First-principles data

| Crystal | Symmetry | System | Method | Formation energy [eV] |
|---|---|---|---|---|
| AlCrMo | I4mm | neutral Cr vacancy defect (Vac_Cr), supercell size: 27 atoms, reference: pure elements | PET-OMat-S (machine-learned potential) | 1.77 |